Simulation summary

Formula, System, Method, Remark, "Core-level Mo 3d5/2 binding energy (from the Fermi level, calibrated to one measured line) [eV]", Core-level Mo 3d5/2 binding-energy shift (relative to the substrate's own line) [eV]
"Mo(110), with half a layer of O in threefold hollows (2×1)", "surface Mo atom (bonded to 2 O and 10 Mo, and to Br of the adsorbate; 1.2 Å below the adsorbate-free surface's top heavy atom; one of 2 alike) beside intact adsorbed HfBr4, coverage 0.89 per nm²", RPBE ΔSCF on r2SCAN+rVV10 geometries, "its lab check passed, but had no case like this; partly dissociated, with a bond stretched by over 18%", 228.23, 0.33